{"compound": "amorphous SiO2 on amorphous InGaZnO4", "system": "O vacancy (charge 0; 3.0 Å into the amorphous SiO2 from the interface; nearest its centre are Si at 1.3 Å, Si at 1.5 Å and O at 2.2 Å) in a stack", "method": "PBEsol on HSE06 geometries", "remark": "atoms' shifts narrowly missed their lab check; one small model of the interface", "defect-induced O 1s BE shift in the initial-state approximation (one atom, 2.9 Å from the defect center) [eV]": 0.11, "defect-induced Si 2p BE shift in the initial-state approximation (one atom, 3.1 Å from the defect center) [eV]": 0.05, "initial-state contribution to the defect-induced O 1s binding-energy shift ΔEB, averaged over 2 atoms at a distance of 3.3 Å from the defect center [eV]": 0.04, "defect-induced Si 2p BE shift in the initial-state approximation (one atom, 3.5 Å from the defect center) [eV]": 0.03, "defect-induced O 1s BE shift in the initial-state approximation (one atom, 3.5 Å from the defect center) [eV]": 0.01, "defect-induced Si 2p core-level binding energy shift (initial-state approximation, mean of 2 atoms at 3.6 Å from the defect centre, lower-valued of 2 groups there) [eV]": 0.00}
{"compound": "SiO2 on the polar faces of 4H-SiC (model 2)", "system": "C dangling bond (backed by three Si, a C adatom over a second-layer C) (charge 0; spin moment 1 μB; 0.4 Å into the amorphous SiO2 from the interface at the Si face (0001) of 4H-SiC; nearest its centre are C at 0.0 Å, Si at 2.0 Å and Si at 2.0 Å) in a stack", "method": "PBEsol on HSE06 geometries", "remark": "atoms' shifts narrowly missed their lab check; one small model of the interface", "defect-induced initial-state O 1s binding-energy shift for one atom 3.5 Å from the defect center (higher-valued of 2 site types at that distance) [eV]": -0.03, "initial-state contribution to the defect-induced C 1s binding-energy shift ΔEB, averaged over 6 atoms at a distance of 3.5 Å from the defect center [eV]": 0.02, "initial-state O 1s core-electron binding energy shift (ΔCEBE) induced by the defect on one atom lying 3.6 Å from its centre, the lower in value of 2 classes at that radius [eV]": -0.15, "defect-induced initial-state O 1s binding-energy shift for one atom 3.6 Å from the defect center (higher-valued of 2 site types at that distance) [eV]": -0.02}
{"compound": "HfO2 (monoclinic, (001) orientation) on SiO2 (amorphous)", "system": "O vacancy (charge +2; 1.5 Å into the monoclinic HfO2 from the interface; nearest its centre are O at 1.9 Å, Hf at 2.3 Å and Hf at 2.3 Å) in a stack", "method": "PBEsol on HSE06 geometries", "remark": "atoms' shifts narrowly missed their lab check; one small model of the interface", "defect-induced O 1s core-level binding energy shift (initial-state approximation, mean of 2 atoms at 3.0 Å from the defect centre, lower-valued of 2 groups there) [eV]": 0.51, "defect-induced initial-state O 1s binding-energy shift for one atom 3.0 Å from the defect center (higher-valued of 2 site types at that distance) [eV]": 0.55, "defect-induced O 1s BE shift in the initial-state approximation (one atom, 3.1 Å from the defect center) [eV]": 0.40, "initial-state O 1s core-electron binding energy shift (ΔCEBE) induced by the defect on one atom lying 3.3 Å from its centre, the lower in value of 2 classes at that radius [eV]": 0.47, "defect-induced initial-state O 1s binding-energy shift for one atom 3.3 Å from the defect center (higher-valued of 2 site types at that distance) [eV]": 0.70, "defect-induced Hf 4f BE shift in the initial-state approximation (one atom, 3.5 Å from the defect center) [eV]": 0.64}
{"compound": "SiO2-covered Si(110)", "system": "Si vacancy (charge -1; spin moment 1 μB; 1.0 Å into the Si from the interface; nearest its centre are O at 1.5 Å, Si at 2.1 Å and Si at 2.2 Å) in a stack", "method": "PBEsol on HSE06 geometries", "remark": "atoms' shifts narrowly missed their lab check; one small model of the interface", "defect-induced O 1s BE shift in the initial-state approximation (one atom, 3.4 Å from the defect center) [eV]": -0.22, "defect-induced Si 2p BE shift in the initial-state approximation (one atom, 3.5 Å from the defect center) [eV]": 0.04, "defect-induced O 1s BE shift in the initial-state approximation (one atom, 3.5 Å from the defect center) [eV]": -0.07, "defect-induced Si 2p BE shift in the initial-state approximation (one atom, 3.7 Å from the defect center) [eV]": -0.35, "initial-state Si 2p core-electron binding energy shift (ΔCEBE) induced by the defect on one atom lying 3.8 Å from its centre, the lower in value of 2 classes at that radius [eV]": -0.45, "average initial-state Si 2p BE shift due to the defect for the 2 atoms in the higher-valued of 2 groups 3.8 Å from its center [eV]": -0.36}
{"compound": "amorphous HfO2 between TiN(001) electrodes with 5.2 more O per nm²", "system": "N on O's site (2.1 Å into the amorphous HfO2 from the electrode's outer plane; nearest its centre are N at 0.0 Å, Ti at 1.7 Å and Hf at 2.1 Å) in a stack", "method": "PBEsol on r2SCAN geometries", "remark": "atoms' shifts narrowly missed their lab check; one small model of the interface; the stack has a lower, rebuilt form", "initial-state O 1s core-electron binding energy shift (ΔCEBE) induced by the defect on one atom lying 3.0 Å from its centre, the lower in value of 2 classes at that radius [eV]": -0.18, "defect-induced initial-state O 1s binding-energy shift for one atom 3.0 Å from the defect center (higher-valued of 2 site types at that distance) [eV]": -0.01, "defect-induced N 1s BE shift in the initial-state approximation (one atom, 3.0 Å from the defect center) [eV]": -0.13, "defect-induced N 1s BE shift in the initial-state approximation (one atom, 3.1 Å from the defect center) [eV]": -0.08, "initial-state O 1s core-electron binding energy shift (ΔCEBE) induced by the defect on one atom lying 3.1 Å from its centre, the lower in value of 2 classes at that radius [eV]": -0.11, "defect-induced initial-state O 1s binding-energy shift for one atom 3.1 Å from the defect center (higher-valued of 2 site types at that distance) [eV]": 0.04}